According to r²SCAN, a nearest-neighbor N_O–C_O pair in hafnium oxide (space group Pca21) (charge +1, at a 4-fold site of O, C1 symmetry, atom: the defect's N, with 1 C and 4 Hf as neighbours) has an on-site force constant along the stiffest axis (all other atoms fixed) of 45.9 eV/Å², a self-force constant along the middle principal axis with the rest of the lattice frozen of 19.2 eV/Å² and an on-site force constant along the softest direction (all other atoms fixed) of 6.67 eV/Å².
At the r²SCAN level, a nearest-neighbor N_O–Hf_La pair in hexagonal lanthanum oxide (charge -2, at a 4-fold site of O, C1 but nearly Cs symmetry, atom: the defect's N, with 1 Hf, 3 La and 1 O as neighbours) shows an on-site force constant along the stiffest axis (all other atoms fixed) of 21.5 eV/Å², a self-force constant along the middle principal axis with the rest of the lattice frozen of 8.26 eV/Å² and an on-site force constant along the softest direction (all other atoms fixed) of 5.08 eV/Å².
According to r²SCAN, a nearest-neighbor F_i–Mg_Si pair in 4H-silicon carbide (4H polytype, charge +1, C1 but nearly Cs symmetry, atom: the defect's Mg, with 1 F, 4 C and 3 Si as neighbours) (remark: the ground state's spin is unsure) has an on-site force constant along the stiffest axis (all other atoms fixed) of 24.7 eV/Å², a self-force constant along the middle principal axis with the rest of the lattice frozen of 14.7 eV/Å² and an on-site force constant along the softest direction (all other atoms fixed) of 10.9 eV/Å².
According to r²SCAN, a nearest-neighbor Si_Zn–Mg_Zn pair in wurtzite zinc oxide (charge +2, Cs symmetry, atom: the defect's Si, with 4 O as neighbours) (remark: further local modes may be missing) has an on-site force constant along the stiffest axis (all other atoms fixed) of 39.6 eV/Å², a self-force constant along the middle principal axis with the rest of the lattice frozen of 39.5 eV/Å² and an on-site force constant along the softest direction (all other atoms fixed) of 38.1 eV/Å².
At the r²SCAN level, a nearest-neighbor H_i–W_Hf pair in ordered Hf0.5Zr0.5O2 (space group Pc) (polar orthorhombic phase, Hf and Zr in alternate (001) planes, charge -1, C1 symmetry, atom: the defect's H, with 1 W, 2 O and 1 Zr as neighbours) shows an on-site force constant along the stiffest axis (all other atoms fixed) of 13.4 eV/Å², a self-force constant along the middle principal axis with the rest of the lattice frozen of 8.01 eV/Å², an on-site force constant along the softest direction (all other atoms fixed) of 3.00 eV/Å² and a decrease in harmonic zero-point energy on replacing hydrogen with deuterium of 77 meV.
According to r²SCAN, a nearest-neighbor S_P–N_P pair in zinc-blende indium phosphide (space group F-43m) (charge +1, Cs symmetry, atom: the defect's N, with 4 In as neighbours) has an on-site force constant along the stiffest axis (all other atoms fixed) of 10.3 eV/Å², a self-force constant along the middle principal axis with the rest of the lattice frozen of 9.28 eV/Å² and an on-site force constant along the softest direction (all other atoms fixed) of 8.54 eV/Å².
According to r²SCAN, Al_i in 2H-aluminum nitride (charge -1, C1 symmetry, atom: the defect's Al, with 2 N and 5 Al as neighbours) (remark: the structure may be metastable in r2SCAN; the structure changed as it relaxed) has an on-site force constant along the stiffest axis (all other atoms fixed) of 34.3 eV/Å², a self-force constant along the middle principal axis with the rest of the lattice frozen of 10.5 eV/Å² and an on-site force constant along the softest direction (all other atoms fixed) of 8.53 eV/Å².
At the r²SCAN level, a nearest-neighbor N_i–Sn_Ga pair in wurtzite gallium nitride (charge 0, C1 but nearly Cs symmetry, atom: the defect's N, with 1 N, 2 Ga and 1 Sn as neighbours) shows an on-site force constant along the stiffest axis (all other atoms fixed) of 36.1 eV/Å², a self-force constant along the middle principal axis with the rest of the lattice frozen of 12.8 eV/Å² and an on-site force constant along the softest direction (all other atoms fixed) of 11.5 eV/Å².
According to r²SCAN, a nearest-neighbor H_i–v_N pair in cubic boron nitride (charge +1, nearly C3v symmetry, atom: the defect's H, with 1 B as neighbours) has an on-site force constant along the stiffest axis (all other atoms fixed) of 16.8 eV/Å², a self-force constant along the middle principal axis with the rest of the lattice frozen of 4.25 eV/Å², an on-site force constant along the softest direction (all other atoms fixed) of 3.90 eV/Å² and a decrease in harmonic zero-point energy on replacing hydrogen with deuterium of 75 meV.
According to r²SCAN, a nearest-neighbor H_i–v_Cd pair in zinc-blende cadmium telluride (charge +1, Cs symmetry, atom: the defect's H, with 1 Te as neighbours) has an on-site force constant along the stiffest axis (all other atoms fixed) of 15.9 eV/Å², a self-force constant along the middle principal axis with the rest of the lattice frozen of 0.53 eV/Å², an on-site force constant along the softest direction (all other atoms fixed) of 0.52 eV/Å² and a decrease in harmonic zero-point energy on replacing hydrogen with deuterium of 51 meV.
According to r²SCAN, a nearest-neighbor B_C–Al_C pair in diamond (carbon) (charge -1, C3v symmetry, atom: the defect's B, with 3 C and 1 Al as neighbours) has an on-site force constant along the stiffest axis (all other atoms fixed) of 43.7 eV/Å², a self-force constant along the middle principal axis with the rest of the lattice frozen of 43.5 eV/Å² and an on-site force constant along the softest direction (all other atoms fixed) of 38.9 eV/Å².
According to r²SCAN, Mg on Ga's site next to S on O's site in beta-Ga2O3 (space group C2/m) (charge +3, at a 6-fold site of Ga and a 3-fold site of O, C1 symmetry, atom: the defect's S, with 2 O, 1 Ga and 1 Mg as neighbours) has an on-site force constant along the stiffest axis (all other atoms fixed) of 35.6 eV/Å², a self-force constant along the middle principal axis with the rest of the lattice frozen of 31.7 eV/Å² and an on-site force constant along the softest direction (all other atoms fixed) of 18.6 eV/Å².
At the r²SCAN level, Si on In's site next to a vacancy of In in bixbyite In2O3 (space group Ia-3) (charge -2, C1 symmetry, atom: the defect's Si, with 4 O as neighbours) shows an on-site force constant along the stiffest axis (all other atoms fixed) of 43.0 eV/Å², a self-force constant along the middle principal axis with the rest of the lattice frozen of 38.8 eV/Å² and an on-site force constant along the softest direction (all other atoms fixed) of 26.6 eV/Å².
According to r²SCAN, La on Ca's site next to interstitial H in CaF2 (space group Fm-3m) (charge 0, C4v symmetry, atom: the defect's H, with 1 La, 8 F and 3 Ca as neighbours) has an on-site force constant along the stiffest axis (all other atoms fixed) of 4.40 eV/Å², a self-force constant along the middle principal axis with the rest of the lattice frozen of 3.36 eV/Å², an on-site force constant along the softest direction (all other atoms fixed) of 3.30 eV/Å² and a decrease in harmonic zero-point energy on replacing hydrogen with deuterium of 53 meV.
According to r²SCAN, a nearest-neighbor N_O–Al_Zr pair in baddeleyite (zirconia) (charge +3, at a 3-fold site of O, C1 symmetry, atom: the defect's N, with 2 O, 1 Al and 1 Zr as neighbours) has an on-site force constant along the stiffest axis (all other atoms fixed) of 51.1 eV/Å², a self-force constant along the middle principal axis with the rest of the lattice frozen of 32.5 eV/Å² and an on-site force constant along the softest direction (all other atoms fixed) of 8.36 eV/Å².
According to r²SCAN, a nearest-neighbor Cl_Se–Cl_Se pair in 2H-tungsten diselenide (2H polytype, at the measured lattice, charge 0, D3h symmetry, atom: the other of the defect's two Cl, with 3 W as neighbours) (remark: the structure may be metastable in r2SCAN) has an on-site force constant along the stiffest axis (all other atoms fixed) of 7.49 eV/Å², a self-force constant along the middle principal axis with the rest of the lattice frozen of 5.58 eV/Å² and an on-site force constant along the softest direction (all other atoms fixed) of 5.50 eV/Å².
According to r²SCAN, a nearest-neighbor La_Al–C_Al pair in α-alumina (charge -2, C1 symmetry, atom: the defect's C, with 2 O, 1 Al and 1 La as neighbours) has an on-site force constant along the stiffest axis (all other atoms fixed) of 32.5 eV/Å², a self-force constant along the middle principal axis with the rest of the lattice frozen of 25.2 eV/Å² and an on-site force constant along the softest direction (all other atoms fixed) of 14.2 eV/Å².